Computed values

rhombohedral Ca<sub>4</sub>La intermetallic (space group R-3m, rhombohedral), neutral La vacancy defect (VLa), calcium-rich, 35 atoms/cell by DFT (PBEsol) => defect formation enthalpy ΔH<sub>f</sub> 1.39 eV
rhombohedral Ti<sub>2</sub>WNb<sub>2</sub>C<sub>5</sub> (titanium tungsten niobium carbide) (space group R3m, rhombohedral), neutral Ti vacancy defect (VTi) (site 2 of 2), 40 atoms per supercell, pure elements as reference by MACE-MPA-0 (machine-learned potential) => defect formation enthalpy ΔH<sub>f</sub> 5.89 eV
rhombohedral Cd<sub>3</sub>HgZn<sub>3</sub>S<sub>7</sub> (cadmium mercury zinc sulfide) (space group R3m, rhombohedral), neutral Cd vacancy defect (VCd) (site 2 of 3), 42 atoms per supercell, pure elements as reference by DFT (PBEsol) => defect formation enthalpy ΔH<sub>f</sub> 3.42 eV
tetragonal Sc<sub>5</sub>RhPd<sub>4</sub> intermetallic (space group P4/mmm, tetragonal), neutral antisite Sc on the Pd sublattice (ScPd) (14-fold site), 40 atoms per supercell, pure elements as reference by PET-MAD-S 1.6 (machine-learned potential) (remark: doubtful: a label or description may not fit the structure that was computed) => defect formation enthalpy ΔH<sub>f</sub> 2.70 eV